Calculated properties

RhCu8 (I4/mmm), Li substituting for Cu (next to 10 Cu and 2 Rh), 1 in 24 by HSE => energy of substitution -0.28 eV
MgGa5 (C2/m), (110) surface, 3.7 Å film by HSE => calculated band-gap energy 0.00 eV
Y3Si2 (P4/mbm, no. 127), Al(Si), doped with 6.25% aluminum by r²SCAN => unit cell dimension a 7.511 Å, c lattice constant 4.262 Å, mean distance between the dopant and the closest atom 2.508 Å, lattice volume change on a per-atom basis 0.797 %
sodium tetrafluoroaluminate (Cmcm, no. 63), (110) facet, film 7.1 angstroms in thickness by r²SCAN => E_surf 0.60 J m-2
MnTi6P2 (P-62m, no. 189), (10-10) facet, film 5.9 angstroms in thickness by GGA-PBEsol => work function 3.83 eV
Y2NBi (P4/nmm), (100) surface, 9.0 Å film by r2SCAN+rVV10 => ionisation energy 3.37 eV
CrAgTe2 (R-3m, no. 166) by MACE-MPA-0 (machine-learned potential) => arithmetic mean of the Voigt and Reuss shear moduli 13.36 GPa, VRH-averaged elastic modulus E 36.24 GPa, elastic stiffness constant C11 51.12 GPa, elastic stiffness constant C12 19.17 GPa, elastic stiffness constant C13 37.04 GPa, elastic stiffness constant C33 154.8 GPa
SnHgTl2Te4 (I-42m, no. 121), (100) facet, film 16.8 angstroms in thickness by WC => calculated band-gap energy 0.58 eV
Pd3MgCa2Sb4 (P-4m2, no. 115), Sb(i)^{0}, cell size N_atoms = 30 by r²SCAN => mean density of states in a window of roughly ±0.4 eV centred on EF 0.332 states/eV per atom
TlFe2S2 (I4/mmm, no. 139), S(Tl)^{0}, cell size N_atoms = 25 by r2SCAN+SOC => mean density of states in a window of roughly ±0.4 eV centred on EF 0.405 states/eV per atom
Bi3ScO6 (P2_1/c, no. 14), (010) facet, film 12.3 angstroms in thickness by HSE (remark: doubtful: the cell may not be fully relaxed) => calculated band-gap energy 3.39 eV
CuHf2Ge (P2_1/m, no. 11), (001) facet, film 14.0 angstroms in thickness by r²SCAN => work function 3.40 eV